First-principles data

[r²SCAN] BaInNbO6Sr (F-43m, No. 216) (remark: has imaginary modes; without LO-TO splitting): highest Γ-point phonon frequency = 826 cm^-1
[r²SCAN] NiAs-type CoSb (P63/mmc) (remark: without LO-TO splitting): highest Γ-point phonon frequency = 271 cm^-1
[r²SCAN+rVV10] AlGaTe3 (Cc, No. 9) (remark: without LO-TO splitting): highest Γ-point phonon frequency = 350 cm^-1
[r²SCAN] F6PdRb2 (P6_3mc, No. 186) (remark: without LO-TO splitting): highest Γ-point phonon frequency = 622 cm^-1
[r²SCAN] BaF6Ir (R-3m, No. 166) (remark: has imaginary modes; without LO-TO splitting): highest Γ-point phonon frequency = 623 cm^-1
[r²SCAN+U] BiO6SbV (C2/c, No. 15) (remark: without LO-TO splitting): highest Γ-point phonon frequency = 702 cm^-1
[r²SCAN+rVV10] As2BaMgSr (Cmc2_1, No. 36) (remark: without LO-TO splitting): highest Γ-point phonon frequency = 264 cm^-1
[r²SCAN] stannite Cu2S4SiZn (remark: without LO-TO splitting): highest Γ-point phonon frequency = 501 cm^-1